Computed values

Compound & Symmetry & Case & Method & Calculated band gap [eV] \\
\hline
Cu3 Ga1 S6 & #65 & - & PBEsol & 0.00 \\
As4 Ga2 Mg1 Si1 & #42 & - & GW (G₀W₀@r²SCAN) & 1.72 \\
Ni1 P1 Sb1 Zr2 & #194 & +3.6% biaxial strain in (0001), no Poisson relaxation & PBEsol & 0.00 \\
Sr2AuSn & Amm2 & - & HSE06 & 0.00 \\